## HfZrO4 [Pc], Ta substituting for Hf, polar orthorhombic phase, Hf and Zr in alternate (001) planes, charge 0, spin 1/2, about C1 symmetry, nucleus: Zr with 7 O at 2.04 to 2.26 Å, 3.92 Å from the atom with the most spin
PBEsol on HSE06 geometries results
remark: hardly checked against measurements for such a metal; the isotropic part is numerically unsure by about 3 MHz; the isotropic part lacks core polarization
⁹¹Zr Fermi contact term A_iso: -4.16 MHz

## Mo_6 cluster on the clean m-ZrO2(-111) surface, lowest-energy 3D or upright configuration
r²SCAN+rVV10 results
minimum Mo-Mo interatomic distance in the cluster: 2.24 Å
shortest bond length to surface O: 2.10 Å
Q_Bader of the cluster: 0.79 e
μ_spin(cluster), Hirshfeld: 0.0 Bohr magnetons
binding energy of the cluster to the surface, relative to the free cluster in the same frozen geometry (positive if bound): 7.50 eV

## HfO2, recoil event initiated on the hafnium sublattice, baddeleyite, monoclinic angle β = 99°, a < b < c, 7 O nearest neighbours, 192-atom box at 0 K, PKA ~3° off the line of a bond, moving toward that neighbour, 3° off the direction to a bonded neighbour, 112° from c, path passing 0.2 Å from the O atom 2.0 Å in front
r²SCAN molecular dynamics results
largest single-atom E_kin excluding the struck atom, following a recoil of 42.8 eV: 6.5 eV
largest single-atom E_kin excluding the struck atom, following a recoil of 46.9 eV: 7.3 eV
largest single-atom E_kin excluding the struck atom, following a recoil of 51.4 eV: 8.1 eV

## a-Ga2O3, O atom (bonded to 3 Ga; 3.86 Å from the defect) at interstitial H (charge +1; as a hydroxyl; nearest metals Ga at 2.3 Å, Ga at 2.6 Å, Ga at 2.7 Å, Ga at 2.7 Å and Ga at 2.9 Å)
DFT (r2SCAN) results
remark: not checked against measurements; a learned potential made the glass; without the cell's charged background, about 0.2 eV higher per unit of positive charge; with the core hole its sign may differ
ΔEB(O 1s, initial state) with respect to the pristine-film O average: 0.16 eV
initial-state contribution to the O 1s binding energy shift, referenced to the same atom with no defect present: 0.26 eV

## alpha-quartz SiO2, defect pair of a Si-site vacancy and Sn substituting for Si, N↑ − N↓ equivalent to 0 μB at q = 0 and 1 μB at q = -1
hybrid DFT (HSE06) results
remark: the same atoms are lower as another defect
ΔQ (0/-1): 6.16 amu^½ Å
maximum atomic displacement between charge states 0 and -1: 0.61 Å

## tetragonal TiAl [P4/mmm], helium trapped by the aluminum vacancy, He next to 5 Ti and 7 Al, one Ti moved onto an Al site, vacancy formation included, He gas and elemental Al references
r²SCAN+rVV10 on rescaled r²SCAN geometries results
remark: not checked against measurements; run without spin, though r2SCAN would give the crystal moments
energy of solution ΔE_sol (ZPE not included): 4.49 eV
zero-point-corrected dissolution energy (zero-point term from r²SCAN): 4.55 eV

## wurtzite GaN [P63mc], Ag on Ga's site, charge -1, spin 1/2, about C3v symmetry, nucleus: N with 4 Ga at 1.96 Å, 5.35 Å from the atom with the most spin
hybrid DFT (HSE06) results
isotropic hyperfine parameter A_iso of ¹⁴N: 4.89 MHz
axial part b of the ¹⁴N hyperfine interaction (A∥ = a_iso + 2b): 0.44 MHz
CQ(¹⁴N): 0.11 MHz
ηQ: 0.00
site spin magnetisation (Voronoi-cell integration): 0.010 electrons
PAW-sphere s spin population of the atom: 0.002 electrons

## the first transition state in the aqueous cleavage of the Si-N bond of Si(NH2)3-NH2 (a cluster model of silicon nitride) by acid hydrolysis with H3O⁺, 4 further explicit waters, etchant at 1 mol/L, associative path; at this point: Si-O forms
B3LYP-D4/C-PCM results
Si–N_LG distance (LG: leaving group): 1.702 Å
abs(ν_imag): 66 cm⁻¹
forming Si–O bond distance: 2.601 Å
angle between the incoming and leaving groups at the reaction center: 82 degrees

## 4H-SiC [P63mc], defect pair of P substituting for Si and P substituting for C, 4H polytype, charge +1, spin 1/2, on the hexagonal site of C and the quasi-cubic site of Si, about Cs symmetry, nucleus: C with 1 P at 1.80 Å and 3 Si at 1.90 to 1.91 Å, 1.8 Å from the atom with the most spin
DD-PBE0 on HSE06 geometries results
remark: this charge is never the stable one
carbon-13 contact hyperfine coupling: 63.3 MHz
axial component b of the carbon-13 hyperfine tensor (A∥ = a + 2b): 1.23 MHz
site spin magnetisation (Voronoi-cell integration): 0.034 electrons

## a-In-Ga-O (cation ratio In:Ga = 1:2), O atom (bonded to 1 In and 2 Ga; 2.77 Å from the defect) at interstitial H (charge -1; as H on metal; nearest metals Ga at 1.6 Å, In at 1.9 Å, Ga at 2.9 Å, Ga at 3.3 Å and In at 3.6 Å)
DFT (r2SCAN) results
remark: not checked against measurements; a learned potential made the glass; usually not the lowest form at this charge; without the cell's charged background, about 0.2 eV higher per unit of positive charge; with the core hole its sign may differ
ΔEB(O 1s, initial state) with respect to the pristine-film O average: 0.35 eV
initial-state contribution to the O 1s binding energy shift, referenced to the same atom with no defect present: 0.13 eV

## product complex of the gas-phase protolysis Mo(CH2CHCH2)Cp(CO)2 + H2O2 → Mo(OOH)Cp(CO)2 + CH3CHCH2, singlet spin state
r²SCAN-D4//ωB97X-D3(BJ) results
remark: not checked against measurements
enthalpy relative to the separated reactants at 298 K: -31.6 kJ mol⁻¹

## reaction NiCp(NO)* → Ni(Cp)* + NO* on Ni/Si-terminated NiSi(111) precovered with 7.8 Ni per nm², 1.16 nm² surface supercell
rev-vdW-DF2 results
remark: this method missed its lab check on clean surfaces' barriers; it binds differently on the clean surface
ΔETS relative to the clean surface (gas-phase reference for both): -0.32 eV